Simulation summary

[TASK] interstitial H near the interface of SiO2 on the polar faces of 4H-SiC (model 3), 5.0 Å into the 4H-SiC from interface 1, the Si face, (0001), of 4H-SiC against SiO2, bonded to 1 C + 1 Si at charge +1, bonded to 4 Si at charge -1 (remark: one site in one model; shallow levels aren't counted; its depth differs with its charge): stable charge with the Fermi level at the VBM of 4H-SiC = 1 e, stable charge with the Fermi level at the CBM of 4H-SiC = -1 e